First-principles data

low-temperature argyrodite Cu8GeS6 by DD-r2SCANH with spin-orbit coupling → energy by which the lowest direct gap exceeds the band gap with the DD-r2SCANH functional 0.00 eV
ThSiTe in I4/mmm by r2SCAN+rVV10 → volume per atom 26.6 Å³ per atom
Zr3AlC2 in P-3m1 by r2SCAN+rVV10 → elastic shear modulus 106 GPa, Young's modulus 257 GPa
La2SiO4Se in Pbcm by r2SCAN → K0 104 GPa
GaZr4N3 in P6_3/mmc, Cd interstitial (Cd_i) by r2SCAN (remark: with one Ga atom pushed out of its site) → change in cell volume induced by one extra cadmium atom 13.4 Å^3
SrCaGe in Pnma by a fit to the RPA's screening (on r2SCAN's bands) → screening parameter μ 1.14 Å⁻¹
rhombohedral C3S in R3m by r2SCAN → K0 109 GPa
Nb2Ni3Ga in P6_3/mmc, (10-10) surface by r2SCAN → workfunction 4.66 eV
zinc-blende CdS in F-43m, (211) surface by r2SCAN → surface formation energy 0.63 J/m^2
changchengite (BiIrS) by r2SCAN → calculated bandgap energy 0.96 eV
HoTiGe in P4/nmm by r2SCAN (remark: 4f levels left out) → calculated bandgap energy 0.00 eV
Ta3Al in Pm-3n, (221) surface by r2SCAN → workfunction 3.99 eV
Y8Sc23TcO48 in P2 by PBE0 (remark: the magnetic order is undecided) → largest local moment 1.24 Bohr magnetons, Js 0.02 T
MgCd3S4 in P-43m by HSE06 → calculated Eg^dir 2.70 eV, calculated band gap with SOC 2.67 eV
Hf2Ni3Si in P6_3/mmc by r2SCAN (remark: −3.09 eV and −3.26 eV on other faces) → ΔE_COOH* (r2SCAN) -2.57 eV
CdZn4S5 in P3m1 by r2SCAN → volume per atom 20.7 Å³ per atom